HSE run on HfMn5O6 (P-6) (remark: not the ground state) finished: density of states within about 0.4 eV of the Fermi level = 0.097 states/eV per atom, spin polarisation near the Fermi level = -70.60 %, largest spin moment on one atom = 4.462 μB, energy of mixing from HfO and MnO in the P-62m structure = -117.1 meV/atom
r²SCAN run on CuGeP₂ (I4̄2d), (110) surface plane, 3.7 Å thick finished: density of states within about 0.2 eV of the Fermi level = 0.615 states/eV per atom
vdW-DF3-opt1 run on Pb₂Zr₃O₈ (C2/m) finished: hole mass (harmonic mean over directions) = 0.799 m_e
MS-PBEl run on Zr₃RhCu₂Al₃ (P6̄2m) finished: density of states within about 0.4 eV of the Fermi level = 0.737 states/eV per atom
HSE run on Ba₃Mg₄La (P4/mmm), (110) surface plane, 11.7 Å thick finished: density of states within about 0.2 eV of the Fermi level = 0.963 states/eV per atom
r2SCAN+D3(BJ)-ATM run on CaCdPH (P6₃mc) finished: mean electron effective mass = 0.47 electron masses
optB88-vdW run on TaPd₃ (Pmmn), (001) surface plane, 4.8 Å thick (remark: doubtful: it includes the strain energy of another functional's geometry) finished: surface energy = 1.82 J/m²
r2SCAN+rVV10 run on ScV₂B₆ (P6/mmm), niobium atom occupying a vanadium lattice site, 1-in-12 replacement finished: density of states within about 0.4 eV of the Fermi level = 0.304 states/eV per atom